Computed values

Cd1 S2 Zn1 (#115)
functional: PBE0@PBE
theoretical electronic band gap: 3.26 eV

2H-tin disulfide
functional: GW (G₀W₀@PBE)
theoretical electronic band gap: 2.07 eV
experimental value: band gap = 2.2 eV (298 K, direct)

In1 O3 Sc1 (#155), -3% biaxial strain in the (0001) plane
functional: RPBE
theoretical electronic band gap: 2.87 eV

Hf3Zr2S3Se7 (P3m1)
functional: HSE06@PBE
theoretical electronic band gap: 1.07 eV

Ge1 Mg2 O6 Sn1 (#146), -1% uniaxial strain along [11-20]
functional: HSE06@PBE
theoretical electronic band gap: 4.71 eV

Cd5S3SeTe (Imm2)
functional: GGA-PBEsol
theoretical electronic band gap: 0.34 eV

GaVC2 (R3m), on the lattice of AlVC2
functional: PW91
theoretical electronic band gap: 0.49 eV

Ge5 Si3 (#156), +1% uniaxial strain along [11-20], other dimensions held
functional: HSE
theoretical electronic band gap: 0.77 eV